We ran DFT (r2SCAN) on ordered Ge0.375Si0.625 [Amm2] (-1% (100) biaxial strain) (remark: doubtful) and found that its effective mass of electrons is 0.34 m0.
When Ti2SnPb3O9 [P4/mmm] is calculated with PBE+U (remark: without LO-TO splitting), the highest phonon wavenumber at q = 0 (without LO–TO splitting) is 720 1/cm.
We ran DFT (PBE) on BPO4 (boron phosphate) [P1] (-3% (001) biaxial strain) and found that its theoretical direct band gap is 5.745 eV.
When CdZnO2 [P4/mmm] (at 6 GPa) is calculated with rev-vdW-DF2, the density is 7.424 g cm⁻³, the nearest-neighbor distance averaged over all atoms is 2.098 Å and the ⟨dNN⟩ (Cd site, 4-fold coordination) is 2.483 Å.